Computed values

r2SCAN+rVV10 run on a-SbSe (atomic ratio Sb:Se = 36:64) (remark: a learned potential made the glass) finished: density = 5.14 g cm⁻³
r2SCAN+rVV10 run on a-Si–La–Al–O–N (25 at.% Si, 10.5 at.% La, 1.9 at.% Al, 50.7 at.% O and 11.9 at.% N) (remark: a learned potential made the glass) finished: density = 3.78 g cm⁻³
r2SCAN+rVV10 run on amorphous Hf83Si17 oxide (remark: a learned potential made the glass) finished: density = 8.315 g cm⁻³, Young modulus = 133.005 GPa, average cation coordination number = 5.931, bond length averaged over all bonds = 2.051 angstrom, formation energy per atom (E_form) = -3.586 eV atom⁻¹
r2SCAN+rVV10 run on amorphous Si60Al21Ca19 oxide (remark: a learned potential made the glass) finished: density = 2.618 g cm⁻³, Young modulus = 82.389 GPa, average cation coordination number = 4.482, bond length averaged over all bonds = 1.868 angstrom, formation energy per atom (E_form) = -3.099 eV atom⁻¹
r2SCAN run on CoZrBP amorphous alloy (atomic ratio Co:Zr:B:P = 55:15:5:25) (remark: a learned potential made the glass) finished: density = 7.33 g cm⁻³
r2SCAN+rVV10 run on a-Si₂₈.₆Al₃.₁Sr₃.₁O₆₅.₁ (remark: a learned potential made the glass) finished: density = 2.509 g cm⁻³, Young modulus = 66.160 GPa, average cation coordination number = 4.203, bond length averaged over all bonds = 1.768 angstrom, formation energy per atom (E_form) = -3.033 eV atom⁻¹
a learned potential run on a-Al₁₈Sc₁₁.₅Si₈.₈O₆₁.₈ finished: density = 3.014 g cm⁻³, total atom concentration = 81.175 atoms/nm³, average cation coordination number = 4.745
r2SCAN+rVV10 run on amorphous Sb24Ge8S68 (remark: a learned potential made the glass) finished: density = 3.47 g cm⁻³
r2SCAN run on FeCoY amorphous alloy (atomic ratio Fe:Co:Y = 53:33:14) (remark: a learned potential made the glass) finished: density = 7.20 g cm⁻³
r2SCAN+rVV10 run on a-Ti₂₁.₇Hf₁₁.₇O₆₆.₇ (remark: a learned potential made the glass) finished: density = 6.01 g cm⁻³
r2SCAN+rVV10 run on a-Ti₂₅.₄Ta₆.₈O₆₇.₈ (remark: a learned potential made the glass) finished: density = 4.98 g cm⁻³
r2SCAN+rVV10 run on a-Al₁₉.₇B₇.₆Si₆.₁Zr₄.₅O₆₂.₁ (remark: a learned potential made the glass) finished: density = 3.164 g cm⁻³, Young modulus = 114.802 GPa, average cation coordination number = 4.366, bond length averaged over all bonds = 1.776 angstrom, formation energy per atom (E_form) = -3.071 eV atom⁻¹
r2SCAN+rVV10 run on amorphous Si92Ti8 oxide (remark: a learned potential made the glass) finished: density = 2.27 g cm⁻³
r2SCAN+rVV10 run on a-GeTeS (atomic ratio Ge:Te:S = 13:37:50) (remark: a learned potential made the glass) finished: density = 3.95 g cm⁻³
r2SCAN+rVV10 run on a-Si–Sr–Al–O–N (26.7 at.% Si, 8.6 at.% Sr, 5.8 at.% Al, 35.3 at.% O and 23.6 at.% N) (remark: a learned potential made the glass) finished: density = 3.18 g cm⁻³
r2SCAN+rVV10 run on a-Mg₁₁.₆Sn₁₀.₈In₈.₉Si₇.₄O₆₁.₃ (remark: a learned potential made the glass) finished: density = 5.083 g cm⁻³, Young modulus = 113.804 GPa, average cation coordination number = 5.180, bond length averaged over all bonds = 2.013 angstrom, formation energy per atom (E_form) = -2.309 eV atom⁻¹
r2SCAN+rVV10 run on amorphous Sn38Zn36In26 oxide (remark: a learned potential made the glass) finished: density = 6.49 g cm⁻³
r2SCAN+rVV10 run on a-InTeSeS (atomic ratio In:Te:Se:S = 20:14:46:20) (remark: a learned potential made the glass) finished: density = 4.828 g cm⁻³, Young modulus = 23.903 GPa, mean coordination number = 2.940, bond length averaged over all bonds = 2.589 angstrom, formation energy per atom (E_form) = -0.230 eV atom⁻¹
r2SCAN run on NiTa amorphous alloy (atomic ratio Ni:Ta = 63:37) (remark: a learned potential made the glass) finished: density = 13.008 g cm⁻³, mean coordination number = 12.251, bond length averaged over all bonds = 2.660 angstrom, formation energy per atom (E_form) = -0.151 eV atom⁻¹
r2SCAN+rVV10 run on amorphous Al62Si30Ba8 oxynitride with 34% N (remark: a learned potential made the glass) finished: density = 3.28 g cm⁻³
r2SCAN+rVV10 run on a-Zr–Hf–La–O–N (29 at.% Zr, 3.5 at.% Hf, 2.1 at.% La, 60.2 at.% O and 5.2 at.% N) (remark: a learned potential made the glass) finished: density = 5.89 g cm⁻³
r2SCAN run on FeMoB amorphous alloy (atomic ratio Fe:Mo:B = 78:9:13) (remark: a learned potential made the glass) finished: density = 7.76 g cm⁻³
r2SCAN+rVV10 run on a-Bi₂₀.₆Si₁₄.₃Zr₁.₈O₆₃.₂ (remark: a learned potential made the glass) finished: density = 6.270 g cm⁻³, Young modulus = 54.441 GPa, average cation coordination number = 4.794, bond length averaged over all bonds = 2.066 angstrom, formation energy per atom (E_form) = -2.169 eV atom⁻¹
r2SCAN+rVV10 run on amorphous Hf40Si37Al23 oxide (remark: a learned potential made the glass) finished: density = 5.452 g cm⁻³, Young modulus = 120.068 GPa, average cation coordination number = 4.981, bond length averaged over all bonds = 1.896 angstrom, formation energy per atom (E_form) = -3.296 eV atom⁻¹